Calculated properties

TM predicts that MgHf2O5 (No. 63) (remark: doubtful) has a harmonic average of the effective mass of holes over crystal directions of 1.028 m₀.